We ran r²SCAN+rVV10 on a bilayer of α-In2Se3-type In2S3 (fourfold side down) on α-In2Se3-type In2S3 (fourfold side up) in AcBbA AbBcA stacking (layers pressed together at 8 GPa, registry given from bottom to top, anions as capital letters) (remark: not checked against measurements; a layer's own planes slip at some shifts, so it may keep its form only by symmetry) and found that its energy (enthalpy) relative to AcBbA BcCaB stacking is 558.49 meV per unit cell and its interlayer spacing between the facing atomic planes is 3.117 Å.